At the the study of a defect (r2SCAN+rVV10, along one configuration coordinate) level, Li_Zn in Zn2AsI (I-42d, no. 122) shows a room-temperature linewidth of the acceptor emission band of 0.38 eV and a total Huang-Rhys (HR) factor of the defect centre of 20.0. At the DFT-r2SCAN level, Ag_i in TaReO6 (Pc, no. 7) (remark: may include the filling of a band) shows an Eb of one added Ag atom of -0.11 eV. Measurements on Ba2YCu3O6 (P4/mmm) find a bulk modulus of 125 GPa (tetragonal, high-pressure X-ray diffraction). At the DFT-r2SCAN level, tetragonal Ba2YCu3O6 (P4/mmm, no. 123) shows a bulk modulus of 105 GPa. At the DFT-r2SCAN level, diniobium trioxide (R-3c, no. 167) shows an energy by which FM order is favored over the best competing order of 18 meV per magnetic atom.